Computed values

r2SCAN+rVV10 run on Cl9CsSb2Tl2 (P-3m1) finished: effective mass of electrons = 0.76 m0
r2SCAN+rVV10 run on Br5K4Rb (Immm) finished: effective mass of electrons = 0.39 m0